O₆Pb₂TiZr (#99), Cu_Pb center (site 2 of 2), 1 of 6 replaced by SevenNet-l3i5 (machine-learned potential) -> energy of substitution 1.97 eV
GeO₈SiSn₂ (#12), Bi_Sn center, 1 of 6 replaced by MACE-MPA-0 (machine-learned potential) -> energy of substitution 2.87 eV
LaZnPO (P4/nmm), Bi substituting for Zn, under -2.4% of biaxial strain in the (001) plane (on the ordered crystal's own axes), 1 in 8 by SevenNet-l3i5 (machine-learned potential) -> energy of substitution 3.38 eV
Cr₂CuSe₄ (#141), Al_Cu center, 1 of 4 replaced by PET-OMat-S (machine-learned potential) -> energy of substitution -1.42 eV
Ge₁₁Sn (#156), P_Ge center (site 10 of 11), 1 of 44 replaced by PET-OMAD-S (machine-learned potential) -> energy of substitution 0.41 eV
B₄HfTi (#191), Ag_Ti center, 1 of 4 replaced by r²SCAN -> energy of substitution 6.68 eV
InCu7O4 (C2/m), F substituting for O (3-fold site), 1 in 8 by SevenNet-l3i5 (machine-learned potential) (remark: doubtful: it relaxed to a cell whose proportions differ from the given one's by over 8%) -> energy of substitution -0.10 eV
GeSbScTe₄ (#160), In_Ge center, 1 of 4 replaced by rev-vdW-DF2 -> energy of substitution -0.41 eV
CN₂Nb₃ (#187), W_Nb center (next to 3 C and 3 N), 1 of 12 replaced by PW91 (remark: doubtful: it includes the strain energy of another functional's geometry) -> energy of substitution 0.54 eV
Pb₂SSe (#166), Bi_Pb center, 1 of 14 replaced by GGA-PBEsol (remark: doubtful) -> energy of substitution 0.35 eV
Ge₃Sn (#31), Al_Sn center (site 1 of 2), 1 of 8 replaced by r2SCAN+D3(BJ) -> energy of substitution -0.06 eV
AsLi₂PZn₂ (#160), Si_P center, in-plane biaxial strain of +1.2%, (0001) orientation (pseudocubic {111}), 1-in-4 substitution by r²SCAN (remark: doubtful: it includes the strain energy of another functional's geometry) -> energy of substitution 1.89 eV
AlSb, In_Al center, 1 of 16 replaced by GGA-PBEsol -> energy of substitution 0.11 eV
AlCu₂InO₄ (#166), Cd_In center, 1 of 4 replaced by GGA-PBEsol -> energy of substitution 1.91 eV
Ge₂MoSi₄W₂ (#42), tungsten-site vanadium (next to 2 Ge and 8 Si), 1 of 6 replaced by r2SCAN+SOC (remark: doubtful: it includes the strain energy of another functional's geometry) -> energy of substitution -0.41 eV
GeSi₅ (#2), As_Ge center, 1 of 4 replaced by PET-OMat-S (machine-learned potential) -> energy of substitution 0.29 eV